{"formula": "FePd", "sg": "P-6m2", "measured": "FePd (disordered fcc, Fm-3m): saturation moment per atom 1.5 μB (298 K, atomically disordered)", "xc": "DFT-PBE", "magnetic moment [μB/atom]": 1.61}
{"formula": "NaMo2O4", "sg": "Fd-3m", "xc": "SCAN", "remark": "not the ground state", "magnetic moment [μB/atom]": 0.71}
{"formula": "BaCu3V4O12", "sg": "R-3", "xc": "DFT-r2SCAN", "magnetic moment [μB/atom]": 0.05}
{"formula": "nickel orthotellurate", "sg": "R3", "xc": "DFT-PBEsol", "remark": "not the ground state", "magnetic moment [μB/atom]": 0.60}
{"formula": "Fe2Pt3Ni3", "sg": "Cmmm", "case": "-1.5% uniaxial strain along [010]", "xc": "DFT-PBE", "magnetic moment [μB/atom]": 1.20}
{"formula": "Co3LaB", "sg": "Pm-3m", "xc": "DFT (LDA)", "magnetic moment [μB/atom]": 0.13}
{"formula": "Ba3MgVO6", "sg": "C2/c", "xc": "DFT-r2SCAN", "magnetic moment [μB/atom]": 0.00}
{"formula": "cesium manganese chloride", "sg": "R-3m", "case": "-1.5% uniaxial strain along [1-100]", "xc": "DFT-PBE", "remark": "not the ground state", "magnetic moment [μB/atom]": 1.00}
{"formula": "TiAg", "sg": "Pm-3m", "case": "on the lattice of MgAg", "xc": "PW91", "magnetic moment [μB/atom]": 0.57}
{"formula": "CuNiO4", "case": "freestanding sheet", "xc": "DFT-r2SCAN", "magnetic moment [μB/atom]": 0.17}
{"formula": "Mn2STe", "sg": "P-6m2", "case": "+3.6% shear strain between [11-20] and [0001]", "xc": "PBE+D2", "magnetic moment [μB/atom]": 0.00}
{"formula": "Zn4FeGaO7", "sg": "P63/mmc", "xc": "DFT-r2SCAN", "magnetic moment [μB/atom]": 0.39}